V₄Fe₄Ga₇ in I4/mmm was studied in PBE, where its ΔH_f equals -0.1 eV atom⁻¹.
Sr₂TaSnO₆ in P4/mmm was studied in SevenNet-0 (machine-learned potential), where its ΔH_f equals -2.6 eV atom⁻¹.